compound; symmetry; functional; ΔH_f [eV per atom]
C₆H₆AlIO₂; No. 2; rVV10; -0.48
N₈Si₃Sn₃; No. 5; PET-OMat-S+D3(BJ) (machine-learned potential); -0.48
NiAgCu2; P2/m; r2SCAN; 0.17
Hf3Pt5; Pbam; PBEsol; -1.03